DFT results

r²SCAN+rVV10 gives wurtzite Ga0.75Sc0.25N with compensating vacancies on 4.17% of the cation sites and compensating vacancies on 4.17% of the N sites (stress-free, one quasi-random Ga34Sc12N46 cell, lowest unconstrained path found for polarization reversal in 48 formula units) (remark: not checked against measurements) a ΔEsw (switching barrier) of 98.4 meV per formula unit. rev-vdW-DF2 predicts that the band of the torsion of OH bonded to Si (the higher in wavenumber of 2 such; one mode per cell) at the reacting site after the step O-Hf(C5H5)(NMe2)2* → O-HfH(C5H5)(NMe2)* + MeN=CH2 (earlier: HfCp(NMe2)3 binds at O-H and loses NMe2 as HNMe2) on Q³ α-cristobalite SiO₂(101) surface (4.9 SiOH nm⁻²) (A_cell = 1.6 nm²) (remark: not checked against measurements; the product may have lower forms; less sure, as it couples to atoms that were held) has a per-cell infrared absorption intensity for light polarized normal to the surface of 3.2 km/mol. hybrid DFT (HSE06) gives V_O–N complex near the a-Al₂O₃/a-InGaZnO₄ interface (a-Al₂O₃ side of interface 1, d = 1.2 Å) (remark: one site in one model; includes a wider rearrangement of the stack; a lower structure may be missing; not checked against measurements) a passivation reaction energy referenced to N₂ molecules, with the Fermi level at mid-gap of amorphous InGaZnO₄ (negative = exothermic) of 3.05 eV and a reaction energy of passivation by NH₃ with release of 3/2 H₂, Fermi level at midgap of amorphous InGaZnO₄ (negative = exothermic) of 4.16 eV. r²SCAN+rVV10 gives the ligand transfer Cl* + HCOOH → HCOO* + HCl, which hands HCOO to a top Hf atom (originally bonded to 4 O and 3 Cl) on surface-chlorinated monoclinic HfO₂(-111) (Cl coverage: 9.2 atoms/nm²) (A = 1.31 nm² per surface cell) (remark: not checked against measurements; includes the strain of a crowded layer) an E_ads of the reactant prior to reaction (more negative = stronger binding) of -0.51 eV. HSE06-D3//r²SCAN+rVV10 gives adsorption structure of MoO₂Cl₂ on bare, non-hydroxylated β-Ga₂O₃(010) (adsorbed without dissociation, 0.73/nm²) (remark: not checked against measurements; the surface is metastable, as it has a lower form; at best metastable, as a reacted form is lower in r2SCAN+rVV10) an electronic adsorption energy ΔE_ads, exothermic negative of -3.26 eV. DFT (r2SCAN) gives an O atom (bonded to 1 In, 1 Ga and 2 Zn; 3.73 Å from the defect) at interstitial H (charge +1; as a hydroxyl; nearest metals Zn at 2.3 Å, In at 2.5 Å, Zn at 2.6 Å, In at 2.7 Å and Zn at 3.2 Å) in amorphous In-Ga-Zn oxide (In:Ga:Zn = 1:1:2) (remark: such values missed their lab check; a learned potential made the glass) a ¹⁷O QCC (C_Q) of -1.61 MHz and a quadrupolar asymmetry of 0.78. rev-vdW-DF2 with HSE06 band edges gives a germanium substitutional on antimony in alpha-Sb₂Te₃ (using elemental reference phases for the atomic chemical potentials) (remark: an unsure finite-size correction; not checked against measurements) a ΔHf (EF = E_VBM + Eg/2) of -0.18 eV and a preferred defect charge q with the electron chemical potential at mid-gap of -1 e. PBEsol on HSE06 geometries gives a Si dangling bond (backed by three Si) (charge 0; spin moment 1 μB; 0.9 Å into the Si from the interface; nearest its centre are Si at 0.0 Å, Si at 2.4 Å and Si at 2.4 Å) in a stack of SiO2 on Si(001) under 1.5% biaxial tension (remark: atoms' shifts narrowly missed their lab check; one small model of the interface) a defect-induced initial-state Si 2p core-level shift for one atom 0.0 Å from the defect center of 0.26 eV, a defect-induced ΔEB(Si 2p) (initial state, averaged over 3 atoms 2.4 Å from the defect center) of 0.05 eV, a defect-induced ΔEB(O 1s) (initial state, averaged over 2 atoms 3.4 Å from the defect center) of 0.01 eV, a defect-induced ΔEB(Si 2p) (initial state, averaged over 2 atoms 3.4 Å from the defect center) of 0.03 eV, a defect-induced initial-state O 1s core-level shift for one atom 3.7 Å from the defect center of 0.02 eV and a defect-induced ΔEB(Si 2p) (initial state, averaged over 2 atoms 3.8 Å from the defect center) of 0.01 eV. r²SCAN+rVV10 predicts that rutile TiO2 with 1 Sn for Ti in 8 formula units ((001) film at +2% biaxial strain, space group P1) (remark: not checked against measurements) has an average bond length at the Ti sites of 1.957 angstrom, a shortest nearest-neighbour bond length at Ti sites of 1.873 angstrom, an effective coordination number of Ti of 5.7, a largest deviation of Ti from its ideal lattice site of 0.19 angstrom, an average bond length at the Sn sites of 2.057 angstrom and a shortest nearest-neighbour bond length at Sn sites of 2.048 angstrom. PBE0-D3(BJ)//ωB97X-D3(BJ) predicts that gaseous PtMe2(cod) (name: (1,5-cyclooctadiene)dimethylplatinum) (remark: not checked against measurements; more diffuse functions might bind the anion more; the ion is at best metastable) has a vertical detachment energy (VDE) of the anion of 0.16 eV. r²SCAN ΔSCF on r²SCAN+rVV10 geometries gives a C atom (bonded to 2 H and 2 C; one of 2 alike) of intact adsorbed BuNH2 on Ru(0001)-p(2×2)-O (θ = 1/4, hcp sites) (surface coverage 0.99 nm⁻²) (remark: not checked against measurements; the hole is probably overscreened in this small cell) a core-level C 1s binding-energy shift (relative to C bonded to 2 H and 2 C in gaseous BuNH2, 1.52 and 1.52 Å from its heavy neighbours, after adding the adsorbate-free surface's work function) of -0.51 eV and a final-state (screening) part of the C 1s shift (relative to C bonded to 2 H and 2 C in gaseous BuNH2, 1.52 and 1.52 Å from its heavy neighbours, after adding the adsorbate-free surface's work function) of -1.48 eV. r²SCAN+rVV10 gives (Sc, Ta) co-doped rutile TiO₂ with 2 Sc and 2 Ta on Ti sites in 8 formula units (lowest arrangement found, stress-free, space group Imma, the ideal rutile cell's axes a ≤ b) (remark: not checked against measurements; functionals disagree on whether it's polar; undoped rutile TiO2 comes out much too soft; includes local shifts around the defects) an ionic polarization P_ion (nominal charges) of 0.0 μC/cm².